According to r2SCAN+U, Ba<sub>2</sub>UCmO<sub>6</sub> (Fm-3m, #225) has a nearest neighbours (U–O) of 2.14 Å, a nearest neighbours (Cm–O) of 2.29 Å and a nearest neighbours (Ba–O) of 3.14 Å.
According to DFT-r2SCAN, AgLa<sub>2</sub>PtZn (P2<sub>1</sub>/m, #11) has a nearest neighbours (Pt–Zn) of 2.56 Å, a nearest neighbours (Ag–Zn) of 2.75 Å and a nearest neighbours (La–Pt) of 3.00 Å.
At the DFT-r2SCAN level, Au<sub>2</sub>Ca<sub>8</sub>N<sub>3</sub> (C2/m, #12) shows a nearest neighbours (Ca–N) of 2.41 Å and a nearest neighbours (Ca–Au) of 2.95 Å.
At the r2SCAN+rVV10 level, Sb3Br2F16 (C2/c) shows a nearest neighbours (Sb–F) of 1.86 Å and a nearest neighbours (Br–Br) of 2.21 Å.
According to DFT-r2SCAN, MnRu<sub>5</sub>Sc<sub>2</sub>Si<sub>2</sub> (P4/mbm, #127) has a nearest neighbours (Ru–Si) of 2.34 Å, a nearest neighbours (Mn–Ru) of 2.61 Å and a nearest neighbours (Sc–Si) of 2.71 Å.
According to DFT-r2SCAN, CuIrZn<sub>3</sub> (C2/m, #12) has a nearest neighbours (Cu–Zn) of 2.53 Å and a nearest neighbours (Ir–Zn) of 2.54 Å.
According to DFT-r2SCAN, LaMgZn (P-6m2, #187) has a nearest neighbours (Mg–Zn) of 2.87 Å and a nearest neighbours (La–Mg) of 3.37 Å.
At the r2SCAN+rVV10 level, KRhTe2 (R-3m) shows a nearest neighbours (Rh–Te) of 2.69 Å and a nearest neighbours (K–Te) of 3.45 Å.
According to r2SCAN+rVV10, Li<sub>2</sub>Rb<sub>2</sub>S<sub>4</sub>Ti (P4<sub>2</sub>/mcm, #132) has a nearest neighbours (Ti–S) of 2.26 Å, a nearest neighbours (Li–S) of 2.44 Å and a nearest neighbours (Rb–S) of 3.50 Å.
At the DFT-r2SCAN level, CuMgSe<sub>2</sub> (P3m1, #156) shows a nearest neighbours (Cu–Se) of 2.41 Å and a nearest neighbours (Mg–Se) of 2.51 Å.
According to DFT-r2SCAN, Ca<sub>7</sub>Ni<sub>4</sub>Sn<sub>13</sub> (P4/m, #83) has a nearest neighbours (Ni–Sn) of 2.52 Å, a nearest neighbours (Sn–Sn) of 2.87 Å and a nearest neighbours (Ca–Sn) of 3.18 Å.
According to DFT-r2SCAN, CdCu<sub>2</sub>Yb<sub>5</sub> (I4/mcm, #140) has a nearest neighbours (Cu–Cu) of 2.57 Å, a nearest neighbours (Yb–Cu) of 2.95 Å and a nearest neighbours (Yb–Cd) of 3.26 Å.